DFT results

trigonal Mg5Hg3S8 (space group P3m1) / WC / CBM effective mass: 0.16 m₀